Calculated properties

a free-standing (112) film of 8 cation layers cut from tetragonal (P42/nmc) Hf0.5Zr0.5O2 (indexed on a 3.6 × 3.6 × 5.2 Å cell, Hf and Zr in alternate planes, at -1.5% biaxial strain, bare) was studied in r2SCAN+rVV10 (remark: not checked against measurements), where its average M–O_2c bond length at the lower-vacuum-level surface equals 2.04 Å, its ⟨q_Bader⟩ of O bound to 2 cations at the lower-E_vac surface equals -1.27 e, its average M–O_3c bond length at the lower-vacuum-level surface equals 2.11 Å and its ⟨q_Bader⟩ of O bound to 3 cations at the lower-E_vac surface equals -1.30 e.

Within r2SCAN+rVV10, a freestanding (011)-oriented HfO2 thin film 6 cation layers thick, cut from the ferroelectric orthorhombic Pca2_1 phase (polar c axis, 1 O²⁻ moved from the negative face to the positive face per 1×2 surface supercell of 74 Å²) (remark: not checked against measurements) is found to have a mean M–(μ_2-O) bond distance on the face with negative bound charge of 2.01 Å, an average net Bader charge of O with 2 cation neighbors at the P− surface of -1.27 e, a mean M–(μ_3-O) bond distance on the face with negative bound charge of 2.11 Å and an average net Bader charge of O with 3 cation neighbors at the P− surface of -1.31 e.